Formula; Space group; Case; Method; Remark; Mean density of states in a window of roughly ±0.2 eV centred on EF [states/eV per atom]
BaIrPdIn2(100) slab; P4/nmm; 4.7 Å slab; vdW-DF2; doubtful; 0.527